Calculated properties

## carborundum [P3m1], (11-20) plane strained biaxially by +1%
PBEsol results
a-axis lattice constant: 3.099 Å
lattice constant c: 12.72 Å
D_calc: 3.167 g/cc
mean distance to the closest neighbouring atom: 1.891 Å
minimum distance from Si to its nearest neighbors: 1.890 Å
largest Si–ligand distance in the first coordination shell: 1.909 Å
observed: unstrained SiC (mixed 4H and 6H, P63mc): density 3.21 g/cm³ (ceramic, sintered with 1.5 wt% C added, about 0.6 wt% O in powder)

## Hf3VMoC5 (hafnium vanadium molybdenum carbide) [Cm]
MS0 results
electronic density of states near the Fermi level (within about 0.2 eV): 0.294 states/eV per atom